Computed values

r2SCAN predicts that C at the N site in amorphous HfO₂ and amorphous SiO₂ between TiN(001) electrodes with 1.7 additional O per nm² (in the electrode's outer plane at interface 1 (with the amorphous HfO2), at a site bonded to 5 Ti, 8.6×10¹³ per cm²) (remark: one site in one model) has a length of the C atom's shortest bond, to Ti of 2.050 Å and a Bader charge of the C atom of -1.75 e.